r2SCAN+rVV10 gives the lanthanum tin sulfide La3SnS6 in #36 a calculated E_gap of 0.00 eV.

PBEsol+DMFT at 600 K with a fixed double counting predicts that LaMnB in P4/nmm (double counting: fixed, bands: pbesol, kelvin: 600) has a share of the density of states projected onto magnetic ions at the poorer gap edge in dynamical mean-field theory (0 if there is no gap or a wide band sets it) of 0.00 % and a mean persistent Mn moment (DMFT) of 1.35 μB.

r2SCAN+rVV10 predicts that rock-salt SiTe (100) has a work function of 4.09 eV.

r2SCAN+rVV10 gives Sc3AsSe3 in #214 (no spin) a cell volume per atom of 22.9 Å^3/atom.